HSE06 on r2SCAN geometries predicts that interstitial Ta at the perfect 60° dislocation in Si (Fd-3m) (Burgers vector 1/2⟨110⟩, line along ⟨110⟩, glide plane (111), core structure: glide set, with a 5/7 ring and its core atoms paired along the line, one defect per 15.4 Å of line) (remark: not checked against measurements) has a lowest-formation-energy charge state in the dislocation core, E_F at midgap of 1 e, a lowest-formation-energy charge state in the bulk crystal, E_F at midgap of 0.00 e, a charge transition level ε(+2/+1) in the bulk, relative to the VBM of 0.38 eV, a charge transition level ε(+1/0) in the bulk, relative to the VBM of 0.55 eV and a charge transition level ε(0/-1) in the bulk, relative to the VBM of 0.98 eV.
HSE06 on r2SCAN geometries gives substitutional Se on the Ge site at the 90° Shockley partial dislocation in Ge (Fd-3m, cubic) (Burgers vector 1/6⟨112⟩, line along ⟨110⟩, glide plane (111), core structure: glide set, with the double-period reconstruction, one defect per 16.1 Å of line) (remark: not checked against measurements; an electronic state is unsure) a lowest-formation-energy charge state in the dislocation core, E_F at midgap of 0.00 e, a lowest-formation-energy charge state in the bulk crystal, E_F at midgap of 1 e, a 0/-1 charge-state transition energy at the dislocation core, referenced to the bulk valence band edge of 0.54 eV, a charge transition level ε(+2/+1) in the bulk, relative to the VBM of 0.35 eV and a charge transition level ε(+1/0) in the bulk, relative to the VBM of 0.64 eV.
HSE06 on r2SCAN geometries predicts that C substituting for In at the In core of a 30° Shockley partial in InP (F-43m, cubic) (Burgers vector 1/6⟨112⟩, line along ⟨110⟩, glide plane (111), core structure: glide set, with its core atoms paired along the line, one defect per 16.7 Å of line) (remark: not checked against measurements) has a thermodynamically stable defect charge state at the core, E_F at 65% of the band gap above the VBM of 1 e, a most stable charge state in the bulk with the Fermi level 65% of the way up the gap of 1 e, a charge transition level ε(+1/0) in the bulk, relative to the VBM of 1.07 eV and a charge transition level ε(0/-1) in the bulk, relative to the VBM of 1.28 eV.
r2SCAN+rVV10 on r2SCAN geometries gives a single interstitial Ca atom in a-In2O3 (Fermi level at mid-gap) (remark: not checked against measurements; a learned potential made the glass) a most stable charge state of 2 e.
DFT (r2SCAN) gives a single interstitial Ba atom in a-La2O3 (Fermi level at mid-gap) (remark: not checked against measurements; a learned potential made the glass) a most stable charge state of 2 e.
HSE06 on r2SCAN geometries gives Nb on Si's site at the Si core of the Frank partial of vacancy type in SiC (P63mc) (4H polytype, Burgers vector 1/4[0001], line along ⟨11-20⟩, fault plane (0001), lowest core structure found, one defect per 12.3 Å of line) (remark: not checked against measurements) a lowest-formation-energy charge state in the dislocation core, E_F at midgap of 1 e, a lowest-formation-energy charge state in the bulk crystal, E_F at midgap of 1 e, a +1/0 charge-state transition energy at the dislocation core, referenced to the bulk valence band edge of 1.59 eV, a 0/-1 charge-state transition energy at the dislocation core, referenced to the bulk valence band edge of 2.22 eV, a charge transition level ε(+1/0) in the bulk, relative to the VBM of 2.09 eV and a charge transition level ε(0/-1) in the bulk, relative to the VBM of 2.82 eV.
DFT (r2SCAN) gives a single interstitial Ga atom in a-Ta3N5 (Fermi level at mid-gap) (remark: not checked against measurements; a learned potential made the glass) a most stable charge state of 3 e.
PBEsol on r2SCAN geometries gives one extra W atom in amorphous SiC:H containing 42% H (Fermi level at mid-gap) (remark: not checked against measurements; the glass is a bond-switching model; no lower charge was tried) a most stable charge state of 0.00 e.
PBEsol on r2SCAN geometries predicts that an extra Nb atom in amorphous InGaZnO4 (Fermi level at mid-gap) (remark: not checked against measurements; a learned potential made the glass; the cell was lower at charge +4, which isn't counted) has a most stable charge state of 5 e.
HSE06 on r2SCAN geometries predicts that Ni on Ga's site at the perfect screw dislocation in GaAs (F-43m) (Burgers vector 1/2⟨110⟩, line along ⟨110⟩, core structure: glide set, reconstructed with a double period, one defect per 16.0 Å of line) (remark: not checked against measurements) has a lowest-formation-energy charge state in the dislocation core, E_F at midgap of -1 e, a lowest-formation-energy charge state in the bulk crystal, E_F at midgap of -1 e, a +1/-1 charge-state transition energy at the dislocation core, referenced to the bulk valence band edge of 0.41 eV, a -1/-2 charge-state transition energy at the dislocation core, referenced to the bulk valence band edge of 1.06 eV, a charge transition level ε(0/-1) in the bulk, relative to the VBM of 0.11 eV and a charge transition level ε(-1/-2) in the bulk, relative to the VBM of 1.26 eV.
HSE06 on r2SCAN geometries predicts that Al-site Au at the 30° Sb-core Shockley partial in AlSb (F-43m, cubic) (Burgers vector 1/6⟨112⟩, line along ⟨110⟩, glide plane (111), core structure: glide set, with its core atoms paired along the line, one defect per 17.5 Å of line) (remark: not checked against measurements) has a lowest-formation-energy charge state in the dislocation core, E_F at midgap of -1 e, a lowest-formation-energy charge state in the bulk crystal, E_F at midgap of -2 e, a charge transition level ε(+1/0) in the bulk, relative to the VBM of 0.07 eV, a charge transition level ε(0/-1) in the bulk, relative to the VBM of 0.40 eV and a charge transition level ε(-1/-2) in the bulk, relative to the VBM of 0.74 eV.
r2SCAN+rVV10 on r2SCAN geometries predicts that an extra Ru atom in amorphous SnO2 (Fermi level at mid-gap) (remark: not checked against measurements; a learned potential made the glass; the cell was lower at charge +1, +2, +3 and +4, which isn't counted; charge or spin leaves the guest in some cells) has a most stable charge state of 0.00 e.